Simulation summary

Crystal, Space group, Theory, Remark, Density of states within about 0.2 eV of the Fermi level [states/eV per atom], Spin polarisation near the Fermi level [%], Largest spin moment on one atom [μB]
SnRuSr2O6, I4/m, vdW-DF-C09, not the ground state, 0.454, -99.00, 1.349